Calculated properties

We ran DFT-PBEsol on NaTiS2 (R-3m) and found that its elastic Debye temperature is 461.8 K. Experiment gives Ag (Fm-3m) a Debye temperature of 225 K (bulk). We ran DFT (LDA) on Ag (Fm-3m) and found that its elastic Debye temperature is 250.9 K.